Computed values

AcWO<sub>4</sub>Br (C2/m, No. 12) | DFT-r2SCAN | shortest W–O distance 1.76 angstrom | shortest Ac–O distance 2.52 angstrom | shortest Ac–Br distance 3.12 angstrom
Rb<sub>3</sub>CoAg<sub>2</sub>H<sub>9</sub> (R-3m, No. 166) | DFT-r2SCAN | shortest Co–H distance 1.56 angstrom | shortest Ag–H distance 1.94 angstrom | shortest Rb–H distance 2.86 angstrom
Rh<sub>2</sub>Au<sub>3</sub>Zn<sub>4</sub> (P-3m1, No. 164) | DFT-r2SCAN | shortest Au–Zn distance 2.59 angstrom | shortest Rh–Zn distance 2.61 angstrom
LiInUBr<sub>6</sub> (P-31c, No. 163) | r²SCAN+U | shortest Li–Br distance 2.78 angstrom | shortest U–Br distance 2.80 angstrom | shortest In–Br distance 3.27 angstrom
Tl2CoCl2F2 (C2/m) | r²SCAN+U+rVV10 | shortest Co–F distance 1.97 angstrom | shortest Co–Cl distance 2.50 angstrom | shortest Tl–F distance 2.58 angstrom
Cu<sub>2</sub>HgI<sub>5</sub> (P1, No. 1) | r²SCAN+U+rVV10 | shortest Cu–I distance 2.54 angstrom | shortest Hg–I distance 2.70 angstrom
Pd<sub>3</sub>Ge (Pnma, No. 62) | DFT-r2SCAN | shortest Pd–Ge distance 2.44 angstrom
RbAtF<sub>2</sub> (R-3m, No. 166) | DFT-r2SCAN | shortest At–F distance 2.19 angstrom | shortest Rb–F distance 2.86 angstrom